First-principles data

When rhombohedral HgRb$_{2}$Cs$_{2}$Sb$_{2}$ in R-3m is calculated with r2SCAN+rVV10, the effective hole mass parallel to the ab plane is 1.7 m_0 and the m*$_{h}$,∥c is 1.2 m_0.